MoCsH3 (space group Pm-3m, No. 221)
functional: LAK
net magnetic moment: 0.80 μB per atom

C15 ZrFe2 (space group Fd-3m)
functional: PW91
net magnetic moment: 0.95 μB per atom
experiment: saturation moment per atom = 1.03 μB (MgCu2 type)

MnCdSe2 (space group R-3m, No. 166), under biaxial strain of -2.4% in the (0001) plane
functional: PBEsol
net magnetic moment: 0.00 μB per atom

CoMnTe2 (space group Pmma, No. 51)
functional: AM05
net magnetic moment: 0.64 μB per atom

BiFeO3 (space group R3m), at 16 GPa
functional: LDA+U
net magnetic moment: 0.94 μB per atom
experiment: BiFeO3 (perovskite): saturation moment per atom = 0.01 μB (in a saturating field, 5 K, weak ferromagnetism of canted antiferromagnet, epitaxial film, SQUID magnetometry)

B1 chromium mononitride
functional: r²SCAN
remark: not the ground state
net magnetic moment: 1.47 μB per atom

PbAuNi2 (space group Fm-3m, No. 225), same cell size and shape as Ni2AuSn
functional: revPBE
net magnetic moment: 0.00 μB per atom

Al3CrO6 (space group R3, No. 146)
functional: r²SCAN
net magnetic moment: 0.30 μB per atom

Fe2MnMg3 (space group Fd-3m, No. 227)
functional: PBE
net magnetic moment: 0.10 μB per atom

B2 MnAu (space group Pm-3m), +3% biaxial strain in the (111) plane, other dimensions held
functional: PBEsol
net magnetic moment: 0.00 μB per atom

LaSbRu2O6 (space group R32, No. 155)
functional: PBEsol
net magnetic moment: 0.19 μB per atom

MnSe (space group I-4m2), -3.6% biaxial strain in the (110) plane
functional: r²SCAN
net magnetic moment: 0.00 μB per atom